Crystal  Space group  Functional  Remark  top zone-centre optical mode [cm-1]
HfVAg  P4/nmm  PET-OMAD-S (machine-learned potential)  without LO-TO splitting  270